Simulation summary

Task: estimate the HSE06-D3(BJ)//r²SCAN+rVV10 with a ωB97M-V cluster correction result for the etch step (*O)2SiF(OH) + HF(g) + NH3(g) → (*O)2SiF2 + H2O(g) + NH3(g) (HF replacing OH, with NH3 as the proton's relay) on α-quartz SiO2(0001) with a silanol number of 9.7 OH/nm² (all geminal) (1.44 nm² supercell) (remark: r2SCAN+rVV10 missed its lab check on barriers; a higher saddle may lie on the way; the saddle covers only a later part of the step; the saddle may be that of another motion).
Answer: transition-state energy (relative to the separated reactants) -0.59 eV

Task: estimate the RPBE//rev-vdW-DF2 result for an adlayer of atomic F on Rh(211) (1.07 nm² cell) (remark: the surface itself rearranges; may be far too high, as forms that rebuild the surface were set aside).
Answer: mean formation energy per adsorbate (22.5 per nm², against F2(g)) -1.61 eV

Q: What does rev-vdW-DF2//r²SCAN+rVV10 give for the reaction O-H* + Hf(OtBu)4 → O-Hf(OtBu)3* + tBuOH (Hf(OtBu)4 = tetrakis(tert-butoxo)hafnium) at a full inhibitor layer of butanethiol (bound by BuSH + OH* → C4H9S* + H2O; 3.3 per nm²) on amorphous HfO2 with 6.7×10¹⁴ OH/cm² (1.19 nm² surface unit cell) (remark: not checked against measurements; a surface atom is drawn up, over an unknown barrier; one patch of a glass that a learned potential made)?
A: The reaction energy (from the separated reactants to the adsorbed products) is 0.51 eV and the reaction energy (from the separated reactants to the separated products) is 0.72 eV.

Task: estimate the r²SCAN result for an O interstitial (O_i) in m-ZrO2 (energetically preferred configuration in each charge state) (remark: not checked against measurements).
Answer: lowest principal value of the elastic dipole (positive if it expands the crystal) (charge +2, Fermi level at the valence band top) 2.1 eV, middle principal value of the elastic dipole (positive if it expands the crystal) (charge +2, Fermi level at the valence band top) 6.3 eV and highest principal value of the elastic dipole (positive if it expands the crystal) (charge +2, Fermi level at the valence band top) 9.7 eV